DFT results

compound	space group	case	functional	remark	result
amorphous In-Zn oxide (In:Zn = 1:2)	-	O atom (neighbours Zn at 1.97 Å (which has 4 O), Zn at 2.03 Å (4 O), In at 2.11 Å (5 O), In at 2.31 Å (6 O); 2.23 Å from the defect) at an O vacancy (charge +2; the missing O was bonded to 2 In and 2 Zn; nearest metals Zn at 1.7 Å, In at 2.2 Å, In at 2.3 Å, Zn at 2.9 Å and Zn at 3.2 Å)	LAK ΔSCF on r²SCAN geometries	not checked against measurements; a learned potential made the glass; without the cell's charged background, about 0.2 eV higher per unit of positive charge	XPS chemical shift ΔE_b of the O 1s level relative to its mean in the defect-free film 0.66 eV
stibnite antimony sulfide	#62	C at the S position (C_S), at the 4c position, 3 × Sb at ⟨d⟩ = 2.72 Å	r²SCAN+rVV10 with HSE06 band edges	-	ε(2+/2-) − E_v 0.91 eV; E_c − ε(2+/2-) 0.92 eV
reaction [CH3][N]1[SiH]2[N]([CH3])[C]12[CH3]* → cyclo[C(CH3)N(CH3)SiHN(CH3)]* on Ni/Si-terminated NiSi(010) (axes b < a < c)	-	-	RPBE//rev-vdW-DF2	a pose with a barely broken bond is lower; it probably has a faster way to split; an earlier saddle may be higher; further bonds break past the saddle; the top lies below the separated reactants or products	intrinsic activation energy of the surface step, from the adsorbed reactant -0.01 eV
excess Pt atom dissolved in fluorosilicate glass (SiOF) at 7% F	-	for q = +1, averaged over cells with only the lowest-energy site of each counted	DFT (r2SCAN)	the glass is a bond-switching model	Bader effective charge of Pt, positive for electron loss 0.57 e; total magnetic moment 1 μB
the gas-phase reaction Y(OMe)3 + NH3 → Y(NH2)(OMe)2 + MeOH	-	-	ωB97M-V//PBE0-D3(BJ)	not checked against measurements	G(products) − G(reactants) at 700 K and 1 bar 66 kJ/mol
MgZnSe2	P-4m2	Cd on Mg's site, an ordered alloy	hybrid DFT (HSE06)	-	only stable charge state 0.00 e
cobalt aluminide	#221	(100) biaxial tension, equal in-plane strains, zero out-of-plane normal stress	DFT-PBEsol	not checked against measurements; in r2SCAN an instability sets in before the peak	theoretical strength σ_th under biaxial loading (first maximum of true stress vs. strain) 32.8 GPa; biaxial engineering strain ε_peak corresponding to the peak stress 24 %
amorphous indium zinc oxide with an atomic In:Zn ratio of 1:5	-	O atom (neighbours Zn at 1.97 Å (which has 4 O), Zn at 2.01 Å (4 O), Zn at 2.01 Å (4 O), Zn at 2.10 Å (4 O); 2.02 Å from the defect) at an O vacancy (charge +2; the missing O was bonded to 4 Zn; nearest metals Zn at 1.9 Å, Zn at 2.0 Å, Zn at 2.1 Å, Zn at 2.9 Å and Zn at 3.3 Å), 1 eV broadening, energies calibrated against the measured ZnO peak	LAK with a full core hole on r²SCAN geometries	such values missed their lab check; a learned potential made the glass	X-ray absorption onset E_onset at the O K edge (0.25 Mb criterion) 531.85 eV; intensity-weighted mean energy of the O K-edge absorption (528–548 eV) 538.37 eV; oxygen K-edge absorption peak energy (1st of 2 peaks) 534.5 eV; O K-edge photoabsorption peak location (no. 2 of 2) 547.2 eV
an O vacancy near the interface of amorphous Al2O3 on ZnO(11-20)	-	3.5 Å into the amorphous Al2O3 from interface 2, at a site bonded to 3 Al, Fermi level at the VBM of ZnO, against O2 molecules	DFT (r2SCAN)	one site in one model; not checked against measurements	defect formation energy E_f for q = 0 6.69 eV
polar orthorhombic (Pca21) HfO2 with Sc on 9.38% of the cation sites and V on 9.38% of the cation sites	-	stress-free, one quasi-random Hf26Sc3V3O64 cell	DFT (LDA)	not checked against measurements	calculated E_gap (counting any defect levels) 1.62 eV
single aluminum vacancy near the interface of fully strained Al₀.₂₅Ga₀.₇₅N on (0001)-oriented GaN	-	3.5 Å into the Al₀.₂₅Ga₀.₇₅N from interface 2, the N-face (0001̄) of GaN against Al₀.₂₅Ga₀.₇₅N, site bonded to 4 N	hybrid DFT (HSE06)	one site in one model; this method missed its lab check	vertical CTL from q = -2 to q = -3 with respect to the GaN VBM 2.87 eV; ionic relaxation energy in charge state -3 after a vertical transition from charge state -2 0.71 eV; vertical CTL from q = -3 to q = -2 with respect to the GaN VBM 1.60 eV; ionic relaxation energy in charge state -2 after a vertical transition from charge state -3 0.56 eV; configuration coordinate displacement ΔQ for the -2/-3 transition 1.8 amu^½ Å
Mo(110)/w-Al₀.₆₇Sc₀.₃₃N(0001)/Mo(110) capacitor in short circuit	-	8 cation planes thick, ordered alloy with zigzag chains of the rarer cation, bcc Mo strained to fit the film, abrupt single-domain model, with Al in place of all the outermost cations at its top interface, at the top electrode	LDA on r²SCAN+rVV10 geometries	the same calculation in r2SCAN+rVV10 missed its lab check; includes any change in the interface's bonding	Δφ_Bn on switching P from pointing toward the electrode to pointing away from it -0.33 eV
theta-aluminum oxide	-	defect pair of N at the O position and H in an interstitial position (N_O–Hᵢ), defect charge -1, S = 1/2, O position (3 × Al, d_avg = 1.83 Å), ~Cs point symmetry	hybrid DFT (HSE06)	this charge is never the stable one	total net spin on aluminum atoms 0.34 electrons; total net spin on hydrogen atoms 0.27 electrons; total net spin on nitrogen atoms 0.12 electrons; total net spin on oxygen atoms 0.26 electrons
gaseous AsCl2(hmds)⁺	-	doublet, cation of: (bis(trimethylsilyl)amino)dichloroarsine	ωB97X-D3(BJ)	-	stockholder (Hirshfeld) charge on As 0.46 e; Hirshfeld charge q(Cl) per atom -0.02 e; Hirshfeld group charge of the hmds ligand 0.57 e; spin population (Hirshfeld) of the arsenic atom 0.05; least positive Hirshfeld spin population of any chlorine atom 0.00; highest Hirshfeld atomic spin density on any Cl atom 0.08
adsorbed Ag 6-mer on O-modified Mo(110) (2×1 adlayer, θ = 1/2, threefold-coordinated sites)	-	most favorable adsorption geometry found, cluster unreacted with the surface	DFT-PBEsol	the same calculation in r2SCAN+rVV10 missed its lab check; a larger cell may hold a lower, longer shape	energy gain per atom on clustering of isolated adatoms (positive if clustering is favorable) 0.08 eV; E_(N−1) + E_1 − E_N (adsorbed clusters and isolated adatom) 0.23 eV; formation energy per atom relative to the bulk metal 0.68 eV; E_b/n relative to isolated gas-phase atoms (positive = bound) 2.41 eV; reaction energy for dissociation into adsorbed fragments of 3 and 3 atoms -0.75 eV
aqueous conversion of [Y(C3H2O4)2(H2O)5]⁻ (square antiprismatic, singlet, ligand bound by 3 carboxyl O) to [Y(C3H2O4)2(H2O)4]⁻ (dodecahedral, singlet, ligand bound by 4 carboxyl O)	-	balanced by liquid water; ligand, in any protonation state: malonate	PBE0-D3(BJ)/SMD//B3LYP-D4 with no outer waters	not checked against measurements	standard Gibbs energy change (ΔG°, 25 °C) -2.2 kJ/mol